DFT results

Q: What does r2SCAN give for Ag2BaIn2Mg2 (R-3m, No. 166)?
A: The In 5p PDOS per atom integrated over occupied states is 3.1 and the E_F-referenced center of mass of the occupied In 5p partial DOS is -1.68 eV.

Task: estimate the r2SCAN result for BiPd3Te (P2/m, No. 10).
Answer: Pd 4d PDOS per atom integrated over occupied states 9.3, E_F-referenced center of mass of the occupied Pd 4d partial DOS -3.05 eV, Bi 6s PDOS per atom integrated over occupied states 1.8, E_F-referenced center of mass of the occupied Bi 6s partial DOS -11.30 eV, Bi 6p PDOS per atom integrated over occupied states 3.0 and E_F-referenced center of mass of the occupied Bi 6p partial DOS -3.58 eV